Computed values

| crystal | space group | case | method | remark | net spin magnetisation per cell [Bohr magnetons] | maximum spin magnetic moment on a single atom [Bohr magnetons] |
|---|---|---|---|---|---|---|
| Sc₂InN₃ | I4/mmm | neutral vacancy on the nitrogen sublattice (next to 1 In and 5 Sc), 30-atom supercell | DFT (PBE) | doubtful | 0.103 | 0.016 |